LaIrGe2 (Cmcm), (001) surface, 6.6 Å film | PET-OMAD-S (machine-learned potential) | surface energy: 1.03 J/m²
CdZnS2 (Pmc21), (110) surface, 6.8 Å film | MACE-MPA-0 (machine-learned potential) | surface energy: 0.32 J/m²
RbNaO (P4/nmm), (100) surface, 6.1 Å film | r2SCAN | surface energy: 0.50 J/m²
monoclinic Al3As2InP2 (010) (Cm), 4.0 Å thick | PBEsol | surface energy: 0.67 J/m²
Y2AuZn (Fm-3m), (110) surface, 5.0 Å film | PBEsol | surface energy: 1.13 J/m²
Mg4ScRh5 (P4/mmm), (110) surface, 6.6 Å film | r²SCAN+SOC (remark: doubtful: it includes the strain energy of another functional's geometry) | surface energy: 1.77 J/m²
tetragonal BaCa3Sr2 (110) (P4/mmm), 6.5 Å thick | HSE06 (remark: doubtful: it includes the strain energy of another functional's geometry) | surface energy: 0.35 J/m²
orthorhombic Au6Cu5 (001) (Immm), 17.8 Å thick | r2SCAN | surface energy: 1.20 J/m²
trigonal GeIn2STe2 (11-20) (P3m1), 6.2 Å thick | PET-OMAD-S (machine-learned potential) | surface energy: 0.35 J/m²
monoclinic Al8Nb3 (100) (C2/m), 4.6 Å thick | r2SCAN | surface energy: 1.95 J/m²
monoclinic MnPdTe4 (010) (C2/m), 8.0 Å thick | r2SCAN | surface energy: 0.51 J/m²
U2Ni2Sn (P4/mbm), (100) surface, 6.7 Å film | PBEsol | surface energy: 1.85 J/m²
inverse trirutile Cr2O6W (100) (P42/mnm), 6.8 Å thick | PBEsol (remark: not the ground state) | surface energy: 1.31 J/m²
cubic MoNb2Ti (110) (Fm-3m), 4.5 Å thick | PET-OMAD-S (machine-learned potential) | surface energy: 2.17 J/m²
TiMo3Ga2C2 (P3m1), (11-20) surface, 4.5 Å film | HSE06 (remark: doubtful: it includes the strain energy of another functional's geometry) | surface energy: 2.49 J/m²
Y4CTe2 (C2/m), (110) surface, 10.9 Å film | vdW-DF-cx (remark: doubtful: it includes the strain energy of another functional's geometry) | surface energy: 1.26 J/m²
orthorhombic Pd5Rh (010) (Cmmm), 5.8 Å thick | optB88-vdW (remark: doubtful: it includes the strain energy of another functional's geometry) | surface energy: 1.78 J/m²
La7Bi3N2 (Cmmm), (100) surface, 7.7 Å film | PET-MAD-S 1.6 (machine-learned potential) | surface energy: 0.67 J/m²
rhombohedral RbSbTe2 (11-20) (R3m), 6.7 Å thick | HISS (remark: doubtful: it includes the strain energy of another functional's geometry) | surface energy: 0.27 J/m²
hexagonal AlCa2Zn3 (10-10) (P63/mmc), 9.6 Å thick | PET-OMat-S (machine-learned potential) | surface energy: 0.58 J/m²
orthorhombic Ni3Si4Ti2 (110) (Cmce), 4.7 Å thick | PBEsol | surface energy: 2.11 J/m²
monoclinic AgCuO2 (010) (P21/c), 4.9 Å thick | r2SCAN | surface energy: 1.17 J/m²
Ca2Ge3O8 (C2/m), (110) surface, 15.4 Å film | rigid-ion Morse (force field) | surface energy: 1.31 J/m²
tetragonal AgTi4Zn (110) (P4/mmm), 4.2 Å thick | SevenNet-l3i5 (machine-learned potential) | surface energy: 1.24 J/m²
monoclinic Au3Cu2 (001) (C2/m), 8.9 Å thick | optB88-vdW (remark: doubtful: it includes the strain energy of another functional's geometry) | surface energy: 1.27 J/m² [experiment: Cu0.4Au0.6 (alloy): mean surface energy = 0.91 J/m² (1123 K)]
orthorhombic CoY3 (100) (Pnma), 6.9 Å thick | HSE06 (remark: doubtful: it includes the strain energy of another functional's geometry) | surface energy: 1.08 J/m²
monoclinic Cd2CuInSe4 (010) (Cm), 4.2 Å thick | PBEsol | surface energy: 0.30 J/m²
monoclinic Al4IrRh (010) (C2/m), 5.4 Å thick | optB88-vdW (remark: doubtful: it includes the strain energy of another functional's geometry) | surface energy: 2.21 J/m²
orthorhombic Hf2IrPd (010) (Cmcm), 9.6 Å thick | optB88-vdW (remark: doubtful: it includes the strain energy of another functional's geometry) | surface energy: 2.13 J/m²
Mg2Nb2O7 (C2/m), (010) surface, 8.7 Å film | r²SCAN+rVV10 | surface energy: 0.89 J/m²
Nb5Cr4Fe (P4/mmm), (110) surface, 8.6 Å film | HSE06 (remark: doubtful: it includes the strain energy of another functional's geometry) | surface energy: 1.96 J/m²
tetragonal RhTa8 (110) (I4/mmm), 13.6 Å thick | r2SCAN | surface energy: 2.84 J/m²